Formula, Symmetry, System, Functional, Remark, Energy of substitution [eV]
Cu2AlBSe4, I-4, "germanium dopant on a boron site (Ge(B)), 1 in 4", hybrid DFT (HSE06), doubtful: it includes the strain energy of another functional's geometry, 0.9
ZnAl2O4 spinel, Fd-3m, "As substituting for Al, 1 in 16", DFT-PBEsol, -, 6.5
lithium niobate-type ZnGeO3, -, "tin dopant on a germanium site (Sn(Ge)), 1 in 8", TM, doubtful: it includes the strain energy of another functional's geometry, 0.1
Cu2CoTi3S8, R-3m, "bromine dopant on a sulfur site (Br(S)) (next to 1 Cu and 3 Ti), 1 in 16", MACE-MPA-0 (machine-learned potential), -, 0.4